Task: estimate the r2SCAN+rVV10 result for ZnO(10-10)-supported Bi_4 (clean surface, wurtzite phase) (energetically best arrangement flat on the substrate).
Answer: shortest Bi-Bi distance within the cluster 3.04 Å, shortest distance to a surface O atom 2.17 Å, net Bader charge on the cluster 0.86 e, net Hirshfeld spin moment on the cluster 0.0 μB and adhesion energy against the free cluster frozen in this shape (positive if bound) 4.49 eV

Task: estimate the r2SCAN+rVV10 result for Bi_2 on Mo(110)-(2×1)-O (0.5 ML, threefold hollow sites) (energetically best arrangement flat on the substrate).
Answer: shortest Bi-Bi distance within the cluster 3.03 Å, shortest distance to a surface Mo atom 2.84 Å, net Bader charge on the cluster 0.16 e, net Hirshfeld spin moment on the cluster 0.0 μB and adhesion energy against the free cluster frozen in this shape (positive if bound) 3.91 eV

Task: estimate the r2SCAN+rVV10 result for Bi_6 cluster on the clean InP(110) surface (lowest-energy non-flat-lying structure).
Answer: shortest Bi-Bi distance within the cluster 3.02 Å, shortest distance to a surface P atom 2.59 Å, net Bader charge on the cluster 0.38 e, net Hirshfeld spin moment on the cluster 0.0 μB and adhesion energy against the free cluster frozen in this shape (positive if bound) 6.63 eV

Task: estimate the r2SCAN+rVV10 result for a 5-atom Bi cluster on the hydroxylated α-Al$_{2}$O$_{3}$(0001) surface (bridging OH density 15.3 nm⁻²) (lowest-energy non-flat-lying structure).
Answer: shortest Bi-Bi distance within the cluster 3.00 Å, shortest distance to a surface O atom 2.93 Å, net Bader charge on the cluster 0.08 e, net Hirshfeld spin moment on the cluster 0.9 μB and adhesion energy against the free cluster frozen in this shape (positive if bound) 0.89 eV